First-principles data

Within r2SCAN+rVV10, a surface Si atom (bonded to 3 O, and to O of the adsorbate; 0.5 Å below the adsorbate-free surface's top heavy atom) beside reacted acetylacetone (enol) (turned into C5H9O2 (with H from the slab, on Si)) on α-cristobalite SiO2(101) with 4.9 Si-H per nm² (coverage 0.61 per nm²) (remark: other products may be lower) is found to have a shortest bond length Si-O of 1.61 Å, a longest bond length Si-O of 1.62 Å and a bond length Si-O (to the adsorbate) of 1.62 Å.

Within r2SCAN+rVV10, a Si atom (in C4H11O3Si; bonded to 3 O, and to 2 O of the surface) of the adsorbed product of the step O-Si(OEt)3* + H2O → O-Si(OH)(OEt)2* + EtOH (earlier: Si(OEt)4 binds at O-H and loses OEt as EtOH) on hydroxyl-covered monoclinic HfO2(-111) with OH densities of 2.3 nm⁻² (terminal) and 2.3 nm⁻² (bridging) (θ = 0.76 nm⁻²) (remark: the product may have lower forms) is found to have a shortest bond length Si-O of 1.68 Å, a longest bond length Si-O of 1.75 Å, a shortest bond length Si-O (to the surface) of 1.64 Å, a longest bond length Si-O (to the surface) of 1.84 Å and a height above the adsorbate-free surface's top heavy atom of 0.4 Å.